Calculations on ordered Sn₀.₁₂₅Si₀.₈₇₅ [P4̄3m, cubic] with PET-MAD-S 1.6 (machine-learned potential) yield an average volume per atom of 21.8 Å³/atom.

Calculations on MgZnO2 [P-4m2] (+0.75% biaxial strain in the (001) plane) with optB88-vdW yield an average volume per atom of 12.3 Å³/atom.

With GGA-PBEsol, we obtain for GaBN₂ [P3m1, trigonal] (+1.6% biaxial strain in the (0001) plane) an average volume per atom of 8.8 Å³/atom.

With PET-OMAD-S (machine-learned potential), we obtain for Mo₄NbTi [P2/m, monoclinic] (at 1.5 GPa) an average volume per atom of 15.5 Å³/atom.